First-principles data

Al (Fm-3m), stretched along [100] with all other stress components relaxed to a constant 2 GPa hydrostatic tension, stress and strain in excess of their hydrostatic values
functional: DFT (r2SCAN)
remark: past the first instability in r2SCAN
interatomic distance for the most elongated Al–Al neighbor pair under 20% tensile strain: 3.094 Å
interatomic distance for the most elongated Al–Al neighbor pair under 22.5% tensile strain: 3.132 Å
interatomic distance for the most elongated Al–Al neighbor pair under 25% tensile strain: 3.170 Å
interatomic distance for the most elongated Al–Al neighbor pair under 27.5% tensile strain: 3.209 Å
interatomic distance for the most elongated Al–Al neighbor pair under 30% tensile strain: 3.247 Å
interatomic distance for the most elongated Al–Al neighbor pair under 32.5% tensile strain: 3.287 Å